DFT results

- Ga$_3$Hf$_{10}$Sb$_3$ [P$\bar{6}$2m]: r2SCAN meta-GGA volume-normalised absorption cross-section of a small spherical particle in water over 400–700 nm 14 μm²/μm³, volume-normalised absorption cross-section of a small spherical particle in water over 700–1350 nm 4.8 μm²/μm³
- Ru$_2$CuCsO$_8$ [R$\bar{3}$]: r²SCAN+U plasma frequency ω$_p$ 0.68 eV, rms Fermi velocity ⟨v_F²⟩^(1/2) 1.01 ×10⁵ m/s, ρ$_{0λ}$ product 124 ×10⁻¹⁶ Ω m², ħω_p,min 0.33 eV, largest principal plasma frequency 0.80 eV, resistivity–mean free path product along the best axis 94.6 ×10⁻¹⁶ Ω m²
- Mg17Zn11Al [Cm]: r2SCAN meta-GGA Zn 3d partial density of states at the Fermi level per eV per Zn atom 0.007, Al 3p partial density of states at the Fermi level per eV per Al atom 0.54
- AgPd$_5$As [P4/mmm]: r2SCAN meta-GGA mean net atomic charge of Pd from Bader analysis -0.08 e, mean net atomic charge of Ag from Bader analysis 0.11 e, mean net atomic charge of As from Bader analysis 0.28 e